Calculated properties

| crystal | space group | method | result |
|---|---|---|---|
| BiI2Sn | #166 | r²SCAN+rVV10 | volume per atom 39.8 Å^3/atom |
| Cu2Li10O7 | #119 | r2SCAN | ρ 3.16 g/cm3; energy of cohesion 3.97 eV per atom |
| YBO3 | R-3c | r²SCAN+U | ΔHf -3.43 eV per atom |
| CaCdPd2 | #63 | r2SCAN | total magnetic moment per atom 0.00 Bohr magnetons per atom |